At the transition-state theory on optB88-vdW//r²SCAN+rVV10 level, the reaction Ru(tmm)(CO)3 → Ru(tmm)(CO)2* + CO (Ru(tmm)(CO)3 = tricarbonyl(trimethylenemethane)ruthenium) at a full inhibitor layer of phenylphosphonic acid (bound by PhPO3H2 + OH* → PC6H6O3* + H2O; 3.4 per nm²) on a-SiO₂ (4.1 OH/nm²) (A = 1.45 nm², P = 10 Pa) (remark: not checked against measurements; from a constrained structure, not a true saddle; one patch of a glass that a learned potential made; the slab has a lower form; with estimated vibrations) shows a log10 of the rate constant of the reaction from the adsorbed state in s⁻¹ (250 °C) of -49.0.
According to transition-state theory on rev-vdW-DF2//r²SCAN+rVV10, the reaction [C6H6N]* + Ru(tmm)(CO)3 → [C6H6N]Ru(tmm)(CO)2* + CO (Ru(tmm)(CO)3 = tricarbonyl(trimethylenemethane)ruthenium) at a full inhibitor layer of aniline (bound by aniline → C6H6N* + H*; 1.7 per nm²) on bare amorphous HfO2 (1.19 nm² cell, gas at 10 Pa) (remark: not checked against measurements; an unconfirmed saddle; one patch of a glass that a learned potential made; with estimated vibrations) has a log10 of the rate constant of the reaction from the adsorbed state in s⁻¹ (250 °C) of -8.7.
According to transition-state theory on optB88-vdW//r²SCAN+rVV10, the reaction HfCp(OMe)3 → Hf(C5H5)(OMe)2* + OMe* (HfCp(OMe)3 = (cyclopentadienyl)trimethoxohafnium) at a full inhibitor layer of butanethiol (bound by BuSH → C4H9S* + ½ H2; 6.1 per nm²), less one molecule per cell, on clean (110) surface of tungsten (A = 1.48 nm², P = 10 Pa) (remark: not checked against measurements; from a constrained structure, not a true saddle; the inhibitors move aside, over an unknown barrier; the reference layer relaxed to a lower form; with estimated vibrations) has a log10 of the rate constant of the reaction from the adsorbed state in s⁻¹ (250 °C) of -32.2.